DFT results

rev-vdW-DF2 run on Rh(acac)(cod) adsorbed on Rh(111) precovered with 3.8 NH per nm², 1.57 nm² cell, acac: acetylacetonate, cod: 1,5-cyclooctadiene finished: shortest bond from adsorbate Rh to surface Rh = 3.05 Å, shortest bond from adsorbate C to surface Rh = 2.14 Å, shortest bond from adsorbate O to surface Rh = 2.10 Å, longest C-C bond length within the adsorbate = 1.54 Å, Rh-O bond length within the adsorbate = 2.10 Å, longest C-O bond length within the adsorbate = 1.39 Å